DFT results

9R-BaRuO3 in R-3m, +5.4% shear strain between [1-100] and [11-20]; HISS; theoretical band gap: 0.00 eV
BiTi4Hf4AsSb2 in Amm2, No. 38; HSE03; theoretical band gap: 0.00 eV
In2YKCl6 in R3, No. 146; DFT (PBEsol); mean electronic relative permittivity: 3.390; long-wavelength refractive index (mean over directions): 1.841; birefringence (extraordinary less ordinary index): -0.035
chlorine monofluoride (ClF) in P21/c, No. 14, pressurized to 1.5 GPa; HSE06+D3; longest distance from Cl to its first shell of neighbours: 1.626 Å
TaHf3CN3 in Pm-3m, No. 221; DFT (PBEsol) (remark: without LO-TO splitting); top optical phonon: 602 cm-1
AuCaSi in P4/nmm, No. 129, fixed CaRhSi cell; SCAN; theoretical band gap: 0.00 eV
MgCuIr2 in Cmm2, No. 35; DFT (LDA); density of states within about 0.4 eV of the Fermi level: 0.753 states/eV per atom
PNO in I212121, +1.6% uniaxial strain along [100], other dimensions held; DFT (PBEsol); lowest optical phonon at the zone centre (negative if imaginary): 208.1 cm⁻¹; mean electronic relative permittivity: 3.210; long-wavelength refractive index (mean over directions): 1.792